- low-density a-InGaZnO₄ (ρ = 5.24 g/cm³), O atom (neighbours Ga at 1.86 Å (which has 4 O), In at 2.20 Å (5 O), In at 2.32 Å (5 O), In at 2.43 Å (5 O); 2.75 Å from the defect) at an O vacancy holding one H (charge +1; as H on metal; the missing O was bonded to 1 In, 1 Ga and 1 Zn; nearest metals Zn at 1.8 Å, In at 2.0 Å, Ga at 2.8 Å, Zn at 3.0 Å and Zn at 3.3 Å): LAK on r²SCAN geometries (remark: such values missed their lab check; a learned potential made the glass; the structure isn't a minimum in HSE06; the sign means little, as η is near 1) ¹⁷O quadrupole coupling C_Q (eQV_zz/h) -3.19 MHz, electric field gradient asymmetry parameter 0.98